MoS₄Te₄W₃, 2D sheet by Stillinger-Weber (force field) (remark: doubtful: the cell and its end members may not have kept one structure) => energy of mixing from WSTe and MoSTe as such sheets 0.066 meV/atom